According to r2SCAN, ScPtAg2 (P4/mmm, #123) has an E_form of -0.48 eV atom⁻¹.
According to r2SCAN, Cu5Fe (Cmmm, #65) has an E_form of 0.11 eV atom⁻¹.